{"formula": "ScSbSeTe2", "sg": "R3m", "case": "sheet, 2 layers", "xc": "PBE+D3(BJ)", "energy of cleavage [J/m2]": 0.61}
{"formula": "Sn2GeSi", "sg": "No. 160", "case": "neutral Vac_Ge defect, 28-atom cell, from the pure elements", "xc": "PBE+D3(BJ)", "remark": "doubtful: it includes the strain energy of another functional's geometry", "ΔEf [eV]": 1.32}
{"formula": "hexagonal diamond elemental tin", "case": "(0001) face, 3.8 Å film, hydrogen-capped", "xc": "vdW-DF-C09", "CBM depth below vacuum [eV]": 4.30}
{"formula": "Zn6SeTe5", "sg": "No. 156", "case": "neutral Vac_Te defect (site 4 of 5), 36-atom cell, from the pure elements", "xc": "PET-OMat-S+D3(BJ) (machine-learned potential)", "ΔEf [eV]": 3.09}
{"formula": "VMo3N4", "sg": "No. 164", "case": "neutral Mo_V defect, 32-atom cell", "xc": "DFT-PBEsol", "density of electronic states g(E) within roughly 0.4 eV on either side of the Fermi level [states/eV per atom]": 0.408}
{"formula": "Li5Al4", "sg": "No. 164", "case": "(11-20) face, 4.5 Å film", "xc": "PBE+D3(BJ)", "work function Φ [eV]": 3.00}
{"formula": "L12 Fe3Ge", "case": "neutral Vac_Ge defect, 32-atom cell", "xc": "DFT-PBEsol", "mean outward relaxation of the nearest neighbours around the defect [Å]": -0.053, "displacement d_max of the most displaced host atom [Å]": 0.053}
{"formula": "trigonal tellurium", "sg": "No. 152", "case": "(0001) face, 6.0 Å film", "xc": "DFT-PBE", "remark": "doubtful", "average nearest-neighbor distance [Å]": 3.090, "min. internuclear distance [Å]": 3.090}
{"formula": "Hg3Zn2Te5", "sg": "No. 44", "xc": "MACE-MPA-0 (machine-learned potential)", "bulk modulus B [GPa]": 37}
{"formula": "TiSiC2", "sg": "P3m1", "case": "(11-20) surface, 6.4 Å film", "xc": "DFT-PBE", "CBM depth below vacuum [eV]": 3.45}
{"formula": "Hf2Zr2AuCu", "sg": "No. 12", "case": "(100) face, 16.9 Å film", "xc": "DFT-PBEsol", "calculated bandgap energy [eV]": 0.00}
{"formula": "Nb3CP2", "sg": "No. 155", "case": "neutral C_P defect, 24-atom cell, from the pure elements", "xc": "DFT-PBE", "remark": "doubtful: it includes the strain energy of another functional's geometry", "ΔEf [eV]": 1.47}
{"formula": "Na4SeSO8", "sg": "No. 22", "xc": "DFT (LDA)", "ΔEf [eV per atom]": -1.76}
{"formula": "InGaO3", "sg": "No. 148", "case": "(0001) face, 14.1 Å film", "xc": "DFT-PBEsol", "ionization potential [eV]": 6.23}
{"formula": "CuFe2O4", "sg": "I41/amd", "case": "Au substituting for Cu, 1 in 4", "xc": "DFT-PBEsol", "ΔE_sub [eV]": 2.67}
{"formula": "WGeSi", "sg": "Cmcm", "case": "(100) surface, 9.3 Å film", "xc": "r2SCAN+rVV10", "work function Φ [eV]": 4.47}
{"formula": "Pt4GeSi3", "sg": "Pm", "case": "In substituting for Si (site 3 of 3), 16.7% In", "xc": "DFT-PBE", "a-axis length [Å]": 5.757, "cell parameter along the b axis [Å]": 3.678, "lattice parameter c [Å]": 6.166, "avg. dopant–NN distance (8 neighbors) [Å]": 2.786, "relative change in mean atomic volume [%]": 3.570}
{"formula": "Mo4TeSeS6", "case": "sheet", "xc": "DFT-PBEsol", "conduction-band effective mass [m₀]": 0.70}
{"formula": "AgCu", "sg": "No. 166", "case": "(11-20) face, 9.6 Å film", "xc": "DFT-PBEsol", "surface energy γ [J/m2]": 1.28}
{"formula": "TiSn2Se6", "sg": "No. 164", "case": "neutral Sn_Ti defect, 36-atom cell, from the pure elements", "xc": "PBE+D3(BJ)", "ΔEf [eV]": 2.20}
{"formula": "In3GaO6", "sg": "No. 146", "xc": "DFT (LDA)", "a-axis length [Å]": 5.346, "lattice parameter c [Å]": 14.08}
{"formula": "Ba2SrSn3O9", "sg": "No. 164", "case": "N_O defect (4-fold site), 1 in 18", "xc": "DFT (LDA)", "ΔE_sub [eV]": 5.25}
{"formula": "ScCoTe", "sg": "No. 215", "case": "neutral Vac_Co defect, 24-atom cell, from the pure elements", "xc": "DFT-PBEsol", "ΔEf [eV]": 0.38}
{"formula": "InScZnO4", "sg": "R3m", "case": "(11-20) surface, 5.1 Å film", "xc": "DFT-PBE", "ionization potential [eV]": 5.22}
{"formula": "CoPtSi2", "sg": "Pmc21", "case": "(010) surface, 5.9 Å film", "xc": "DFT (LDA)", "density of electronic states g(E) within roughly 0.2 eV on either side of the Fermi level [states/eV per atom]": 0.464}
{"formula": "GeTe (germanium(II) telluride)", "sg": "No. 62", "case": "(001) face, 6.4 Å film", "xc": "DFT (LDA)", "remark": "doubtful: it includes the strain energy of another functional's geometry", "surface energy γ [J/m2]": 0.56}
{"formula": "Na2CuTiS4", "sg": "No. 187", "xc": "DFT-PBEsol", "elastic tensor component C33 [GPa]": 44.86, "elastic tensor component C44 [GPa]": 11.01, "ν (Hill average)": 0.368}
{"formula": "In2Ga2As3Sb", "sg": "No. 38", "xc": "DFT-PBEsol", "volume [Å³/atom]": 26.9}
{"formula": "CuV2O6 (copper(II) metavanadate)", "sg": "No. 2", "case": "(100) face, 6.9 Å film", "xc": "DFT-PBEsol", "ionization potential [eV]": 6.70}
{"formula": "Hf4CN", "sg": "Cmmm", "case": "(010) surface, 7.6 Å film", "xc": "DFT (LDA)", "remark": "doubtful: it includes the strain energy of another functional's geometry", "surface energy γ [J/m2]": 2.63}
{"formula": "HfTa2C3", "sg": "No. 164", "case": "neutral Vac_Ta defect (site 1 of 3), 48-atom cell, from the pure elements", "xc": "PET-OMat-S (machine-learned potential)", "ΔEf [eV]": 4.87}
{"formula": "MgSn3O4", "sg": "No. 25", "case": "2D form, 1 layer", "xc": "rev-vdW-DF2", "remark": "doubtful", "ionization potential [eV]": 5.48}